r2SCAN0 run on Te2Se in R3m finished: calculated band gap = 1.43 eV
r²SCAN run on Ti2V3CN4 in P-6m2, on the lattice of Ti2Nb3CN4 finished: magnetic moment = 0.14 μB per atom
r²SCAN run on MgCdGe2P3As in P1 finished: electron effective mass = 0.15 electron masses
r2SCAN+rVV10 run on CsHSe in Pm, no. 6 finished: shear modulus (Hill average) = 6.29 GPa, Young's modulus (Hill average) = 16.66 GPa, Poisson's ratio (Hill average) = 0.324, longitudinal speed of sound in a polycrystal = 2.415 km/s, transverse speed of sound in a polycrystal = 1.232 km/s
r²SCAN run on CuPt-ordered Ga2PAs finished: lattice constant a = 3.930 Å, lattice constant c = 19.27 Å, density = 4.743 g/cm³, mean distance to the nearest neighbour = 2.384 Å
PET-MAD-S 1.6 (machine-learned potential) run on Li4NI in R-3m finished: shear modulus (Hill average) = 23.00 GPa, Young's modulus (Hill average) = 57.10 GPa, elastic constant C11 = 69.37 GPa, elastic constant C12 = 28.97 GPa, elastic constant C13 = 16.91 GPa, elastic constant C33 = 67.67 GPa
SCAN+rVV10 run on Rb3KI4 in Cmmm, no. 65, -2% (001) biaxial strain finished: volume = 46.3 Å³ per atom
r2SCAN+SOC run on Li3Lu2ScPt3Sn3 in Imm2, no. 44 (remark: doubtful) finished: electron effective mass = 1.24 electron masses